DFT results

With r²SCAN, we obtain for Hf on the Sc site (site 2 of 4) in Sc₉ZrIn₂ (space group No. 123) (x_Hf = 5.56%) a mean density of states in a window of roughly ±0.4 eV centred on EF of 1.243 states/eV per atom.
With r²SCAN, we obtain for Hf on the Zr site in CrTi₂ZrN₄ (space group No. 123) (1/4 substitution) a mean density of states in a window of roughly ±0.4 eV centred on EF of 0.410 states/eV per atom, a DOS spin polarization near EF of 3.19 %, a total magnetization of the cell of 10.43 Bohr magnetons and a maximum local spin moment of 2.698 Bohr magnetons.
Calculations on Zr₂Ni₁₂Si₇ (space group No. 147) with r²SCAN+rVV10 yield a mean density of states in a window of roughly ±0.4 eV centred on EF of 0.497 states/eV per atom.
Calculations on neutral antisite Bi on the Au sublattice in SrAuBi (space group No. 216) (24-site supercell) with GAM yield a mean density of states in a window of roughly ±0.4 eV centred on EF of 0.350 states/eV per atom.
With r²SCAN+rVV10, we obtain for Mn on the Pt site in NiAs-type PtSn (x_Mn = 6.25%) a mean density of states in a window of roughly ±0.4 eV centred on EF of 0.376 states/eV per atom, a DOS spin polarization near EF of -5.05 %, a total magnetization of the cell of 3.159 Bohr magnetons and a maximum local spin moment of 3.617 Bohr magnetons.
Calculations on a neutral C vacancy (next to 1 Al, 3 Nb and 2 Ti) in TiAlNb2C4 (space group P-1) (32-atom cell) with r²SCAN yield a mean density of states in a window of roughly ±0.4 eV centred on EF of 0.249 states/eV per atom.
With GGA-PBEsol, we obtain for Nb₂Mn₃Ge (space group No. 166) a mean density of states in a window of roughly ±0.4 eV centred on EF of 1.059 states/eV per atom, a DOS spin polarization near EF of 43.05 % and a maximum local spin moment of 1.055 Bohr magnetons.
Calculations on a neutral Ta interstitial in HfTa₃C₂ (space group No. 194) (48-site supercell) with r²SCAN+rVV10 yield a mean density of states in a window of roughly ±0.4 eV centred on EF of 0.484 states/eV per atom.
With HISS, we obtain for CuZrP2 (space group P4/nmm) a mean density of states in a window of roughly ±0.4 eV centred on EF of 0.219 states/eV per atom.
Calculations on a neutral Co-site vacancy in Co₃Ni (space group No. 194) (24-site supercell) with HSE (remark: doubtful: the cells may be in different spin or electronic states, so their differences needn't come from the stated change) yield a mean density of states in a window of roughly ±0.4 eV centred on EF of 0.303 states/eV per atom, a DOS spin polarization near EF of -37.54 %, a total magnetization of the cell of 37.42 Bohr magnetons and a maximum local spin moment of 2.131 Bohr magnetons.
Calculations on neutral antisite Au on the Y sublattice in Ca₂YAu₃ (space group No. 65) (24-site supercell) with HSE yield a mean density of states in a window of roughly ±0.4 eV centred on EF of 0.509 states/eV per atom.
Calculations on Zr on the Hf site in HfPtNiZn (space group No. 119) (1/8 substitution) with r²SCAN+SOC yield a mean density of states in a window of roughly ±0.4 eV centred on EF of 0.441 states/eV per atom.